With r²SCAN+D4, we obtain for CdZn2S3 in Cc an orientationally averaged electronic relative permittivity εr,∞ of 5.482 and a static refractive index n(0) averaged over directions of 2.341. Calculations on monoclinic Cs2OsO2F4 in C2/m, no. 12 (+2.4% [001] uniaxial strain, lateral dimensions fixed) with PBEsol (remark: doubtful) yield an orientationally averaged electronic relative permittivity εr,∞ of 2.713 and a static refractive index n(0) averaged over directions of 1.647. With BLYP, we obtain for cubic Ca2AlTaO6 in Fm-3m, no. 225 an orientationally averaged electronic relative permittivity εr,∞ of 4.274, a static refractive index n(0) averaged over directions of 2.067 and a refractive index difference ne − no of 0.000. Calculations on tetragonal Sr3Sc2O5S in P4/mmm, no. 123 with LDA yield an orientationally averaged electronic relative permittivity εr,∞ of 4.692, a static refractive index n(0) averaged over directions of 2.166 and a refractive index difference ne − no of -0.011. Calculations on hexagonal YN in P63/mmc, no. 194 with PBEsol (remark: doubtful) yield an orientationally averaged electronic relative permittivity εr,∞ of 7.648 and a static refractive index n(0) averaged over directions of 2.765. With r²SCAN+D4, we obtain for monoclinic ordered Mg0.25Zn0.5Cd0.25S0.75Se0.25 in Cm, no. 8 an orientationally averaged electronic relative permittivity εr,∞ of 5.212 and a static refractive index n(0) averaged over directions of 2.283. Calculations on GaAl3P2Sb2 in P-4m2 (-1% uniaxial strain along [001]) with PBEsol (remark: doubtful) yield an orientationally averaged electronic relative permittivity εr,∞ of 11.41 and a static refractive index n(0) averaged over directions of 3.378. With PBEsol, we obtain for tetragonal CaSnP2 in I-42d, no. 122 (remark: doubtful) an orientationally averaged electronic relative permittivity εr,∞ of 10.07 and a static refractive index n(0) averaged over directions of 3.174. Calculations on rhombohedral Ca2CdSeO6 in R-3, no. 148 with r²SCAN+D3(BJ) yield an orientationally averaged electronic relative permittivity εr,∞ of 4.093, a static refractive index n(0) averaged over directions of 2.023 and a refractive index difference ne − no of -0.026. Calculations on rhombohedral ordered Mg0.2Zn0.8Se0.2Te0.8 in R3m, no. 160 with r2SCAN (remark: doubtful) yield an orientationally averaged electronic relative permittivity εr,∞ of 7.002 and a static refractive index n(0) averaged over directions of 2.646. Calculations on SrSc2O4 in Pnma with PBEsol yield an orientationally averaged electronic relative permittivity εr,∞ of 4.585 and a static refractive index n(0) averaged over directions of 2.141. Calculations on cubic GaNbO4 in F-43m, no. 216 (+0.75% uniaxial deformation along [110]) with r2SCAN yield an orientationally averaged electronic relative permittivity εr,∞ of 2.351 and a static refractive index n(0) averaged over directions of 1.533. Calculations on Ba2SrH3O3Br3 in R3 (-1% uniaxial strain along [11-20]) with r²SCAN+D3(BJ) yield an orientationally averaged electronic relative permittivity εr,∞ of 3.031 and a static refractive index n(0) averaged over directions of 1.741. With r2SCAN, we obtain for Mg2Zn4Se5Te in P3 an orientationally averaged electronic relative permittivity εr,∞ of 5.768, a static refractive index n(0) averaged over directions of 2.402 and a refractive index difference ne − no of -0.007. With LDA, we obtain for tetragonal K2TeBr4I2 in I4/mmm, no. 139 an orientationally averaged electronic relative permittivity εr,∞ of 4.655 and a static refractive index n(0) averaged over directions of 2.158. Calculations on triclinic Bi4O7 in P-1, no. 2 with PBEsol (remark: doubtful) yield an orientationally averaged electronic relative permittivity εr,∞ of 7.167 and a static refractive index n(0) averaged over directions of 2.677.